[DFT-r2SCAN] Rh2Si (space group Pnma): highest phonon energy = 48 meV
[DFT-r2SCAN] B11 TiAu (space group P4/nmm): highest phonon energy = 36 meV
[DFT-r2SCAN] Sc3Ni4Si4 (space group Immm): highest phonon energy = 52 meV
[DFT-r2SCAN] Zr5Ir3 (space group P63/mcm): highest phonon energy = 35 meV
[DFT-r2SCAN] LiGa (space group Fd3̄m): highest phonon energy = 51 meV
[PBEsol with spin–orbit coupling] CaLaPt2 (space group Amm2): highest phonon energy = 26 meV
[DFT-r2SCAN] PrNiGa (space group Pnma): highest phonon energy = 26 meV
[PBEsol on HSE06 bands] Zn4SeS3 (space group P-43m), electrons: highest phonon energy = 41 meV
[DFT-r2SCAN] Li2CdSn (space group Fm-3m): highest phonon energy = 41 meV
[DFT-r2SCAN] Zr₄NiP (space group P4/mcc): highest phonon energy = 39 meV
[DFT-r2SCAN] Sr₂Pd₃CuGe₄ (space group P4̄m2): highest phonon energy = 25 meV
[PBEsol on HSE06 bands with spin–orbit coupling] CuAu-ordered InGaP2 (space group P-4m2), holes: highest phonon energy = 45 meV
[DFT-r2SCAN] BaPd₃Zn₂ (space group P6/mmm): highest phonon energy = 31 meV
[DFT-r2SCAN] scandium trialuminide (space group P6₃/mmc): highest phonon energy = 45 meV
[DFT-r2SCAN] Ti₅CN₄ (space group R3̄m): highest phonon energy = 87 meV
[PBEsol with spin–orbit coupling] 1T-silicon ditelluride: highest phonon energy = 38 meV